First-principles data

ordered Hf$_{0.5}$Zr$_{0.5}$O$_2$ (#7), silicon atom occupying a hafnium lattice site paired with the oxygen vacancy (Si$_{Hf}$–V$_{O}$), polar orthorhombic phase, Hf and Zr in alternate (001) planes, charge +2, on the O site with 2 Hf at 2.04 to 2.14 Å and 1 Zr at 2.17 Å, atom: Hf with 6 O at 2.05 to 2.17 Å, 2.3 Å from the defect by DFT (r2SCAN) → QTAIM atomic charge of Hf in the ground state 2.61 e, Hf Bader charge variation ΔQ with respect to the perfect lattice -0.05 e